Simulation summary

When InGa5Se5S in No. 8 is calculated with HSE06+D3(BJ), the compression modulus is 37 GPa.
When MgCdCu2 in No. 225 is calculated with PBEsol, the compression modulus is 95 GPa.